Sc3ZrO in Cm by r²SCAN => B 89.8 GPa
orthorhombic ordered NbSI0.5Br0.5 in Imm2, No. 44 by r2SCAN+rVV10 => hole effective mass along the a axis 2.1 m0, hole effective mass along b 5.6 m0, c-axis hole effective mass 21 m0
triclinic K2BaBr6 in P-1, No. 2 by r2SCAN+rVV10 => average Bader volume per K atom 21.4 Å³, average Bader volume per Ba atom 28.3 Å³, average Bader volume per Br atom 38.8 Å³
K2TaCl6 in Fm-3m by r2SCAN with spin–orbit coupling => magnetocrystalline anisotropy constant -3.53 MJ/m³, magnetic anisotropy energy (MAE) -5.2 meV per magnetic atom
rhombohedral NaNpPo2 in R-3m, No. 166 by r2SCAN+rVV10 (remark: Three compounds that might be among its lowest competing phases, Np5Po3 (structure by analogy, space group P6_3/mcm, with 16 atoms in its primitive cell), Np3Po4 (structure by analogy, space group I-43d, with 14 atoms in its primitive cell) and Np2Po3 (structure by analogy, space group I-42d, with 40 atoms in its primitive cell), went uncalculated, so the energy above the hull may be too low) => E_hull 0.0 meV/atom
trigonal CaMnTeO6 in P-31c, No. 163 by r2SCAN+U => O quadrupolar coupling constant CQ (absolute value) 5.87 MHz, highest O NQR frequency 1.57 MHz
tetragonal LaScGe in P4/nmm, No. 129 by r²SCAN => d(log moment)/d(log volume) 0.65, B 63.3 GPa
Y2UO6 in Immm by r²SCAN => n-type DOS effective mass 10 m0, effective density of states in the conduction band at room temperature 8.1e+20 per cm³, spacing of the two lowest CBs 0.39 eV, hole effective mass 1.5 m0, valence-band density-of-states effective mass 2.5 m0, valence band effective density of states Nv at room temperature 9.8e+19 per cm³
triclinic C24H32N8O6S2 in P-1, No. 2 by r2SCAN+rVV10 shifted to the HSE06 gap => refractive index at 589 nm for light polarized at 33° to b 1.62, real part of the refractive index at 589 nm with the electric field 45° off the a axis 1.79, refractive index n for 589 nm light polarised at 44° to the c axis 1.87
trigonal LiBiZnF6 in P-31c, No. 163 by r²SCAN => average Bader volume per Li atom 2.9 Å³, average Bader volume per Bi atom 17.4 Å³, average Bader volume per Zn atom 8.4 Å³, average Bader volume per F atom 14.5 Å³
tetragonal Y3Al2 in P4/mbm, No. 127 by r²SCAN => ε2 at 3 eV excluding the intraband (Drude) term 8.8, ε2 at 5 eV excluding the intraband (Drude) term 8.2
tetragonal Pd6CuAs in I4/mmm, No. 139 by r²SCAN => optical reflectivity R at 450 nm 54 %, optical reflectivity R at 550 nm 58 %, optical reflectivity R at 633 nm 60 %, optical reflectivity R at 650 nm 61 %
triclinic C8H6N2O2 in P-1, No. 2 by r2SCAN+rVV10 => B0 16 GPa
ZrTi2Ga4 in I4/mmm by r²SCAN => shear elastic modulus 76.0 GPa, E-modulus 189 GPa, Poisson's coefficient ν 0.25, D_calc 6.68 g cm⁻³, B 123 GPa, elastic anisotropy (universal index) 0.41
monoclinic Cu2MgTe3 in P2_1/m, No. 11 by r2SCAN+rVV10 => ε2 at 0.5 eV excluding the intraband (Drude) term 12, ε2 at 0.75 eV excluding the intraband (Drude) term 6.9, ε2 at 1 eV excluding the intraband (Drude) term 3.7, ε2 at 1.25 eV excluding the intraband (Drude) term 2.1, ε2 at 1.5 eV excluding the intraband (Drude) term 1.3, ε2 at 2 eV excluding the intraband (Drude) term 0.89
trigonal PdO2 (palladium dioxide) in P-3m1, No. 164 by r2SCAN+rVV10 => ΔE(VB1–VB2) 1.25 eV